First-principles data

crystal	space group	case	functional	remark	result
ZrC contact to Cd2SeTe (110)	-	-	r²SCAN with HSE06 band edges	this method failed a lab check: a barrier's change between two contacts on one III–V crystal; this method failed a lab check: a barrier's change between two nitrides or other such compounds on Si or Ge	electron barrier -0.259 eV; hole barrier 1.36 eV
cubic TaC (100)/hexagonal close-packed Lu (10-11) stack, fit 4	-	-	r²SCAN+rVV10	-	work of separation 3.10 J/m²; shortest distance across 2.32 Å; contact potential 0.215 eV
P63/mmc La(0001) on Fm-3m BaF2(111)	-	-	r²SCAN+rVV10 with HSE06 band edges	this method failed a lab check: a barrier's change between two metals on one substrate	electron barrier 1.52 eV; hole barrier 7.31 eV
TiO2 (100) [P4_2/mnm]/cubic BaS (100) heterostructure	-	-	r²SCAN+rVV10 with HSE06 band edges	-	valence offset (film less substrate) -2.36 eV; conduction offset (film less substrate) -2.05 eV
tetragonal TiSb2 (101)/cubic SrS (100) stack	-	-	r²SCAN+rVV10	this method failed a lab check: work of separation	work of separation 0.605 J/m²
MoTe2/WSe2 bilayer	-	-	HSE06 with r²SCAN's spin-orbit shift	-	calculated lower sheet's gap 1.72 eV; calculated upper sheet's gap 1.37 eV
InAs/In0.25Al0.75As0.375Sb0.625, (001) orientation, at the in-plane lattice constant of InP	-	-	HSE06 + spin-orbit coupling	-	electron barrier from the first layer into the second 1.16 eV; hole barrier from the first layer into the second -0.211 eV; calculated first layer's gap 0.319 eV; calculated second layer's gap 1.27 eV
cubic NaCl (100)/hexagonal SrP (10-10) stack	-	-	r²SCAN+rVV10	-	work of separation 0.580 J/m²; shortest distance across 2.74 Å; interface dipole -0.804 eV
AlAs0.75Sb0.25/AlAs, (001) orientation, at the in-plane lattice constant of AlAs	-	-	HSE06 + spin-orbit coupling	-	electron barrier from the first layer into the second 0.0580 eV; hole barrier from the first layer into the second 0.504 eV; calculated first layer's gap 1.43 eV; calculated second layer's gap 1.99 eV
hexagonal KC9	P-62m	-	DFT-r2SCAN	-	magnetic moment 0.00 μB per atom
GaAs0.0625Sb0.9375/In0.125Al0.875As on Al0.375Ga0.625As0.5625Sb0.4375(110)	-	-	HSE06 + spin-orbit coupling	-	electron barrier from the first layer into the second 0.159 eV; hole barrier from the first layer into the second 1.30 eV; calculated first layer's gap 0.384 eV; calculated second layer's gap 1.84 eV
B3 AlSb (111)B/trigonal MgAl2C2 (0001) heterostructure	-	-	r²SCAN+rVV10 with HSE06 band edges	-	valence offset (film less substrate) 0.878 eV; conduction offset (film less substrate) -0.0936 eV
cubic NaCl (110)/tetragonal BaHI (001) heterostructure	-	-	r²SCAN+rVV10 with HSE06 band edges	-	valence offset (film less substrate) -2.26 eV; conduction offset (film less substrate) 0.935 eV
WO3	Fd-3m	partner: Pd(001)	r²SCAN+rVV10	-	work of adhesion to Pd(001) by r2SCAN+rVV10 0.75 J/m²
Fm-3m CaF2(110) on Fm-3m KF(100), fit 2	-	-	r²SCAN+rVV10 with HSE06 band edges	-	valence offset (film less substrate) -0.487 eV; conduction offset (film less substrate) 0.606 eV
rhombohedral Ni3C (01-12)/rhombohedral InF3 (0001) stack	-	-	r²SCAN+rVV10	-	shortest distance across 1.92 Å; interface dipole -1.27 eV